First-principles data

r2SCAN meta-GGA predicts that Zr₆Tc₅Pt (Immm) has a shear modulus of 79 GPa and a Young's modulus of 206 GPa.
r2SCAN+rVV10 predicts that CsNb₂S₄ (Pnnm) has a shear modulus of 28 GPa and a Young's modulus of 73 GPa.
r2SCAN meta-GGA gives CuGa₅Se₈ (P4̄2m) a shear modulus of 27 GPa and a Young's modulus of 68 GPa.
r2SCAN+U+rVV10 gives Na₃Mn₂Cl₈ (P1̄) a shear modulus of 11 GPa and a Young's modulus of 28 GPa.
r2SCAN meta-GGA gives ZrAs₂ (Pnma) a shear modulus of 76 GPa and a Young's modulus of 188 GPa.
DFT (PBEsol) gives LaPd₅ (P6/mmm) a shear modulus of 55 GPa and a Young's modulus of 147 GPa.
r2SCAN+D4 gives mitrofanovite Pt₃Te₄ a shear modulus of 34 GPa and a Young's modulus of 86 GPa.
r2SCAN meta-GGA predicts that MgAl₇ (Fm3̄m) has a shear modulus of 49 GPa and a Young's modulus of 124 GPa.
r2SCAN meta-GGA gives Th₃Cd₂C (Cmmm) a shear modulus of 32 GPa and a Young's modulus of 84 GPa.
r2SCAN meta-GGA gives CaGa₉ZrO₁₅(BO₃) (P6₃/m) a shear modulus of 90 GPa and a Young's modulus of 236 GPa.
r2SCAN+U predicts that chromatite (CaCrO₄) has a shear modulus of 31 GPa and a Young's modulus of 82 GPa.
r2SCAN meta-GGA predicts that Y₂ZrN₃ (Immm) has a shear modulus of 147 GPa and a Young's modulus of 354 GPa.
r2SCAN meta-GGA predicts that MgPd8 (I4/mmm) has a shear modulus of 53 GPa and a Young's modulus of 143 GPa.
r2SCAN meta-GGA predicts that Cu₂HgO₄ (I4₁/a) has a shear modulus of 43 GPa and a Young's modulus of 118 GPa.
r2SCAN meta-GGA gives Ta₃Cu (P4/mmm) a shear modulus of 61 GPa and a Young's modulus of 165 GPa.
r2SCAN+rVV10 predicts that BaGe₂P₂ (P4₂mc) has a shear modulus of 36 GPa and a Young's modulus of 89 GPa.
r2SCAN meta-GGA gives PdAs₂O₆ (P3̄1m) a shear modulus of 86 GPa and a Young's modulus of 220 GPa.
r2SCAN meta-GGA gives Rb₈SnO₆ (P6₃cm) a shear modulus of 10 GPa and a Young's modulus of 28 GPa.
r2SCAN+U predicts that MnCrTi(PO₄)₃ (R3c) has a shear modulus of 67 GPa and a Young's modulus of 175 GPa.
r2SCAN meta-GGA predicts that Ag2NiF6 (P21/c) has a shear modulus of 21 GPa and a Young's modulus of 57 GPa.
r2SCAN+U predicts that M'-LuTaO₄ has a shear modulus of 70 GPa and a Young's modulus of 180 GPa.
r2SCAN meta-GGA predicts that Ta3C2 (Immm) has a shear modulus of 147 GPa and a Young's modulus of 373 GPa.
r2SCAN meta-GGA predicts that Bi₂₄O₃₃(AsO₄)₂ (P222) has a shear modulus of 29 GPa and a Young's modulus of 75 GPa.
r2SCAN+U+rVV10 predicts that Na2SO3 (P-3) has a shear modulus of 25 GPa and a Young's modulus of 64 GPa.